Computed values

At the r2SCAN+rVV10 level, Ge(100)-(2×1) with one OH and one H on each dimer (OH all on the same side of the row) and adsorbed O2 (coverage 0.78 per nm², intact) (remark: at best metastable, as a reacted form is lower in r2SCAN+rVV10; a bond of the surface opens) shows a shortest O_ads–Ge_surf bond distance of 1.82 Å and a largest adsorption-induced change in O-O bond length of 0.274 Å.